PBEsol gives a (10$\bar{1}$0) slab of AgGeTi (roughly 12 angstroms thick, using the ordered phase's crystallographic axes, outermost silver atoms replaced by zinc) a work function of 4.13 eV.